Within r2SCAN+rVV10, BeCd₃S₄ (Pmn2₁) is found to have a net magnetic moment μ of 0.00 Bohr magnetons per atom.